At the DFT-r2SCAN level, Ba2HgO2Br2 [C2/m] (uniaxial [001] strain of +2.4%, laterally clamped) (remark: without LO-TO splitting) shows a highest zone-center phonon frequency of 579 cm-1.
At the MVS level, BaCa3Te4 [P4/mmm] shows a hole mass (harmonic mean over directions) of 0.407 m_e.
At the r2SCAN+D3(BJ) level, C2BiO3 [C2/m] (-0.8% biaxial strain in the (100) plane) shows a volume of 13.6 Å³/atom.
At the rVV10 level, VSnS3Te [P3m1] (remark: doubtful: it relaxed to a cell whose proportions differ from the given one's by over 8%) shows a density of states within about 0.2 eV of the Fermi level of 0.742 states/eV per atom, a spin polarisation near the Fermi level of 51.15 % and a largest spin moment on one atom of 1.233 μB.